Computed values

Zr2LaKO6 [Amm2, No. 38]
functional: HSE06@PBE
calculated band gap: 5.20 eV

AgCrO2 [C2/m]
functional: hybrid DFT (HSE06)
calculated band gap: 2.86 eV
measured: AgCrO2 (R-3m): band gap = 1.68 eV